Calculated properties

rock-salt potassium fluoride / HSEsol / calculated band gap 8.01 eV [observed: band gap = 10.7 eV (rocksalt)]
Ag2Sb2O7 [C2/m, No. 12] / HISS / calculated band gap 0.00 eV
InCu5Te [P4/mmm, No. 123] / DFT-r2SCAN / calculated band gap 0.00 eV
Mg3Mn3Se4Te2 [P3m1] / DFT-HSE06 (remark: not the ground state) / calculated band gap 1.44 eV
Mg6CdZnSe8 [P4/mmm], on the lattice of Mg6CdZnS8 / DFT-HSE06 / calculated band gap 0.39 eV
Cu5Y [F-43m, No. 216] / SOGGA / calculated band gap 0.00 eV
RuTiSi2 [Pmn21, No. 31] / DFT-HSE06 / calculated band gap 0.00 eV
Ni2IrNbTa2 [I4mm, No. 107] / HISS / calculated band gap 0.00 eV
ordered Si0.5Sn0.5 [Fmmm, No. 69], +1.6% biaxial strain in the (010) plane, other dimensions held / TM / calculated band gap 0.00 eV
ZnPt2TiLa [I-4m2, No. 119], +2.25% biaxial strain in the (100) plane, other dimensions held / DFT-HSE06 / calculated band gap 0.00 eV
ordered Ga0.5Al0.5BP2 [Amm2, No. 38] / vdW-DF2 / calculated band gap 1.06 eV
Cu3YSi2 [Cmmm, No. 65] / DFT-r2SCAN / calculated band gap 0.00 eV
V2NbC [Cmcm, No. 63] / optB88-vdW / calculated band gap 0.00 eV
CrTiC2 [R3m, No. 160] / DFT (LDA) / calculated band gap 0.00 eV
PtZrHfS6 [Cm, No. 8] / OFR2 / calculated band gap 1.21 eV
chalcostibite CuSbS2 [Pnma], +3.6% uniaxial strain along [100] / MS-PBEl / calculated band gap 0.88 eV [observed: unstrained CuSbS2 (Pnma): band gap = 1.5 eV (approximate)]